First-principles data

Y-substituted Al0.67Sc0.33N in the zinc blende structure, with an Y cation site fraction of 12.5%, σ = 0, single SQS configuration, Al26Sc16Y6N48 by r2SCAN+rVV10 => CN_eff(Al) 4.0, d_mean(Al), bond length 1.923 Å, CN_eff(Sc) 4.0, d_mean(Sc), bond length 2.086 Å, CN_eff(Y) 4.0, d_mean(Y), bond length 2.217 Å
a-Si3N4 slab terminated by NH2 (4.3 nm⁻²) and NH (4.3 nm⁻²), reaction Ru(tmm)(CO)3 → Ru(tmm)(CO)2* + CO (Ru(tmm)(CO)3 = tricarbonyl(trimethylenemethane)ruthenium) at a full inhibitor layer of trichloro(propyl)silane (bound by Si(nPr)Cl3 + H* → SiC3H7Cl2* + HCl; 2.6 per nm²), less one molecule per cell,, 1.16 nm² supercell, gas pressure 10 Pa by transition-state theory on optB88-vdW//r2SCAN+rVV10 (remark: not checked against measurements; an unconfirmed saddle; its edge-sharing tetrahedra may be unusually reactive; one patch of a glass that a learned potential made; the slab has a lower form; with estimated vibrations) => kB T² d ln k/dT for the reaction from the adsorbed state at 250 °C 1.91 eV, log k (base 10, k in s⁻¹) for the surface reaction from the adsorbed state at 250 °C -4.9, log kb (base 10, backward reaction, s⁻¹) at 250 °C 11.2, decadic logarithm of the reaction probability per incident molecule at 250 °C -17.2
reaction TiCl4* + H* → TiCl3* + HCl* on Al-terminated γ-TiAl(110) by rev-vdW-DF2 (remark: this method puts whole depositions too far uphill) => reaction energy for separately adsorbed reactants and products 2.12 eV
MoP (P-6m2, No. 187), vacancy-assisted Al migration, substituting for P, as a complex with a vacant P site by optB86b-vdW on r2SCAN geometries (remark: not checked against measurements) => impurity–vacancy binding energy (positive if attractive) -0.02 eV
bare Ru(0001), HCOOH adsorbed, 1.01 nm² cell by r2SCAN+rVV10 => molecular E_ads, negative for exothermic adsorption -1.01 eV
the gas-phase ion-pair formation e⁻ + CoH2F → CoH2⁺ (rearranged) + F⁻ + e⁻ by CCSD(T)//ωB97X-D3(BJ) (remark: not checked against measurements; some of this molecule's thresholds have a large triples correction; a ground state's spin is unsure; a species has a lower, rearranged form) => thermochemical onset at 0 K 7.72 eV
bare Cu(111), reaction [C6H6N]* + Hf(OtBu)4 → OtBu* + [C6H6N]Hf(OtBu)3 (Hf(OtBu)4 = tetrakis(tert-butoxo)hafnium) at a full inhibitor layer of aniline (bound by aniline → C6H6N* + ½ H2; 5.4 per nm²), less one molecule per cell,, 1.48 nm² cell, gas at 10 Pa by transition-state theory on r2SCAN+rVV10 (remark: not checked against measurements; a higher saddle may lie on the way; a surface atom is drawn up, over an unknown barrier; an inhibitor lifts off the surface, over an unknown barrier; an unconfirmed saddle; with estimated vibrations) => log10 of the frequency factor for reaction of the adsorbed molecule in s⁻¹ at 250 °C 12.7, log k (base 10, k in s⁻¹) for the surface reaction from the adsorbed state at 250 °C -16.5
a-InGaZnO4 at a low density of 5.24 g/cm³, O atom (bonded to 2 In and 1 Zn; 3.95 Å from the defect) at interstitial H (charge -1; as a hydroxyl; nearest metals Zn at 2.4 Å, Zn at 2.4 Å, Ga at 2.7 Å, In at 3.0 Å and Zn at 3.4 Å) by LAK on r2SCAN geometries (remark: such values missed their lab check; a learned potential made the glass; metals trap two of the electrons, and in HSE06 such forms are almost never as stable as charge +1; includes a lasting rearrangement of the glass) => electric quadrupole coupling constant C_Q of the O-17 nucleus 4.65 MHz